DFT results

Q: What does PBEsol give for MnNbZn6 in No. 123?
A: The lowest zone-centre optic mode frequency (negative when imaginary) is 121.8 cm^-1.

Task: estimate the r2SCAN result for V5CrFe4 in No. 123 (remark: doubtful).
Answer: lowest zone-centre optic mode frequency (negative when imaginary) 83.66 cm^-1

Q: What does PET-MAD-S 1.6 (machine-learned potential) give for CsNa2CdF5 in No. 71?
A: The lowest zone-centre optic mode frequency (negative when imaginary) is -75.70 cm^-1.

Task: estimate the PET-MAD-S 1.6 (machine-learned potential) result for Al6N3As2Bi in No. 8.
Answer: lowest zone-centre optic mode frequency (negative when imaginary) 61.68 cm^-1

Q: What does PBEsol give for In3PAsSb in No. 6?
A: The lowest zone-centre optic mode frequency (negative when imaginary) is 28.35 cm^-1, the reflectivity at 589 nm is 40.57 %, the refractive index at 589 nm is 3.865, the refractive index at 193 nm is 0.865 and the extinction coefficient at 193 nm is 2.211.

Task: estimate the LDA result for ordered Mg0.5Zn0.5Se in No. 187 (+3% strain along the [0001] axis, no transverse cell relaxation).
Answer: lowest zone-centre optic mode frequency (negative when imaginary) -112.7 cm^-1

Task: estimate the MACE-MPA-0 (machine-learned potential) result for Cu2GeO3 in No. 44.
Answer: lowest zone-centre optic mode frequency (negative when imaginary) -42.96 cm^-1

Q: What does vdW-DF-cx give for Cu2ZnZrSe4 in I-42m?
A: The lowest zone-centre optic mode frequency (negative when imaginary) is 35.79 cm^-1.

Q: What does PBEsol give for Pb2MgSeTe2 in No. 139?
A: The lowest zone-centre optic mode frequency (negative when imaginary) is -124.4 cm^-1.

Q: What does PBEsol give for MgAuP in No. 194?
A: The lowest zone-centre optic mode frequency (negative when imaginary) is -105.5 cm^-1.

Q: What does PET-OMat-S (machine-learned potential) give for TiNb2Ge2 in No. 127?
A: The lowest zone-centre optic mode frequency (negative when imaginary) is 107.8 cm^-1.

Task: estimate the PET-OMat-S (machine-learned potential) result for Ag5Ga3 in No. 12.
Answer: lowest zone-centre optic mode frequency (negative when imaginary) 33.14 cm^-1

Task: estimate the PET-OMAD-S+D3(BJ) (machine-learned potential) result for SiHBr3 in No. 173 (at a pressure of 8 GPa).
Answer: lowest zone-centre optic mode frequency (negative when imaginary) 78.59 cm^-1

Task: estimate the PET-MAD-S 1.6 (machine-learned potential) result for Sr3SnS4 in No. 221.
Answer: lowest zone-centre optic mode frequency (negative when imaginary) -139.8 cm^-1

Task: estimate the MACE-MPA-0 (machine-learned potential) result for YMgAsO in No. 129.
Answer: lowest zone-centre optic mode frequency (negative when imaginary) 39.29 cm^-1

Q: What does PBEsol give for Ca2MgAg4In3 in No. 115?
A: The lowest zone-centre optic mode frequency (negative when imaginary) is 40.42 cm^-1.

Q: What does PBEsol give for Cr3W3Ge2 in No. 155?
A: The lowest zone-centre optic mode frequency (negative when imaginary) is 129.3 cm^-1.

Q: What does PBEsol give for ordered Sb0.5P0.5As2Al2 in No. 160?
A: The lowest zone-centre optic mode frequency (negative when imaginary) is -29.66 cm^-1.

Task: estimate the vdW-DF2 result for Cs3Ag2I in No. 123.
Answer: lowest zone-centre optic mode frequency (negative when imaginary) 25.92 cm^-1

Task: estimate the PBEsol result for MoGa12 in Im-3.
Answer: lowest zone-centre optic mode frequency (negative when imaginary) 78.23 cm^-1

Q: What does PBEsol+D3 give for ordered AlSe0.5S0.5 in No. 160?
A: The lowest zone-centre optic mode frequency (negative when imaginary) is 73.25 cm^-1.

Task: estimate the MACE-MPA-0 (machine-learned potential) result for La2Cu2S5 in No. 84.
Answer: lowest zone-centre optic mode frequency (negative when imaginary) 59.20 cm^-1

Task: estimate the PBEsol result for TiFe2Al in No. 123.
Answer: lowest zone-centre optic mode frequency (negative when imaginary) 199.4 cm^-1

Task: estimate the MACE-MPA-0 (machine-learned potential) result for ordered Pt3In0.5Al0.5 in No. 123.
Answer: lowest zone-centre optic mode frequency (negative when imaginary) 66.89 cm^-1